At the PET-OMat-S (machine-learned potential) level, rhombohedral Hg₂SSe [R3m] (R3m order with 38% unlike pairs) shows an energy relative to the R3m order with 25% unlike pairs of -0.098 meV/atom.
At the PBEsol+D3(BJ) level, Ge2H8NO2P [P21/c] (remark: doubtful: it includes the strain energy of another functional's geometry) shows an energy of formation of -0.47 eV/atom.